Simulation summary

Compound, Space group, System, Theory, Remark, Formation enthalpy [eV/atom]
SeS3, #229, -, r2SCAN+D4, -, 0.5
Ba4BiP, #63, -, r2SCAN+D3(BJ), doubtful: it includes the strain energy of another functional's geometry, -0.9
LuAl3, #194, -, PET-MAD-S 1.6 (machine-learned potential), -, -0.4
SnPbSi3CGe4, #8, -, optB88-vdW, -, 0.3
La4PN3, Pm-3m, -, LDA, doubtful: it includes the strain energy of another functional's geometry, -1.3
NbOBrI, C2, -, MACE-MPA-0+D3(BJ) (machine-learned potential), -, -1.7
InGaSe2, #8, "nanosheet, number of layers: 1", SevenNet-l3i5 (machine-learned potential), doubtful: it includes the strain energy of another functional's geometry, -0.5
MgZn4CdO6, #5, -, PBE, -, -1.5